rock-salt SrO [Fm-3m], +1.2% biaxial strain in the (110) plane | HSE | calculated VBM–CBM gap: 4.73 eV; vs experiment: unstrained SrO (Fm-3m): band gap 5.8 eV
Ba$_{2}$SH$_{2}$ [I4/mmm] | PET-MAD-S 1.6 (machine-learned potential) (remark: without LO-TO splitting) | highest-frequency Γ mode without LO–TO splitting: 902 cm^-1
PdPt [C2/m] | rVV10 | mean density of states in a window of roughly ±0.2 eV centred on E$_{F}$: 2.102 states/eV per atom | avg. Fermi velocity v$_{F}$: 2.681 10⁵ m/s
MgY$_{3}$O [Pm$\bar{3}$m], using the MgLa$_{3}$O cell parameters | SCAN+rVV10 | mean density of states in a window of roughly ±0.2 eV centred on E$_{F}$: 0.582 states/eV per atom
SrAg$_{2}$Se$_{2}$ [P$\bar{3}$m1] | AK13 | mean high-frequency relative permittivity: 5.896 | long-wavelength index of refraction (isotropic average): 2.428
HfPd$_{6}$Zn [P4/mmm], +1.5% equibiaxial strain in (001), other strain components zero | GGA-PBEsol (remark: without LO-TO splitting) | highest-frequency Γ mode without LO–TO splitting: 201 cm^-1
LaInO$_{3}$ [P6$_{3}$/mmc], at 8 gigapascals | r²SCAN | calculated smallest direct gap: 3.223 eV
Ba2ScTaO6 [I4/mmm], on the lattice of Ba2YTaO6 | G0W0+BSE | binding energy of the lowest Q = 0 exciton: 0.483 eV | refractive index at λ = 589 nm from the Bethe–Salpeter equation: 2.195